ωB97M-V//ωB97X-D3(BJ) run on the gas-phase dissociation InMe(OMe)2⁺ → In(OMe)2 + CH3⁺ (remark: not checked against measurements) finished: dissociation energy (T = 0 K) = 3.91 eV